Computed values

pre-reactive complex of MoO<sub>2</sub>I<sub>2</sub> and H<sub>2</sub>O in their gas-phase addition to form MoO(OH)<sub>2</sub>I<sub>2</sub>, singlet spin state
functional: PW6B95-D3(BJ)//ωB97X-D3(BJ)
remark: not checked against measurements
relative enthalpy at 298 K (vs. separated reactants): -27.5 kJ mol⁻¹

reactant complex of the gas-phase protolysis Ir(C2H4)2Cp + HCOOH → Ir(C2H4)2(HCOO) + CpH, singlet spin state
functional: PBE0-D3(BJ)//ωB97X-D3(BJ)
remark: not checked against measurements
relative enthalpy at 298 K (vs. separated reactants): -39.5 kJ mol⁻¹

pre-reactive complex for the oxidative addition reaction RhCl(CO) + CH<sub>3</sub>OH → RhH(CH<sub>3</sub>O)Cl(CO) in the gas phase, S = 1
functional: PW6B95-D3(BJ)//ωB97X-D3(BJ)
remark: not checked against measurements
relative enthalpy at 298 K (vs. separated reactants): -61.2 kJ mol⁻¹

post-reaction complex of the gas-phase protolysis Ir(CH<sub>2</sub>CHCH<sub>2</sub>)(CO)<sub>3</sub> + CH<sub>3</sub>OH → Ir(CH<sub>3</sub>O)(CO)<sub>3</sub> + CH<sub>3</sub>CHCH<sub>2</sub>, singlet spin state
functional: ωB97M-V//ωB97X-D3(BJ)
remark: not checked against measurements
relative enthalpy at 298 K (vs. separated reactants): -11.9 kJ mol⁻¹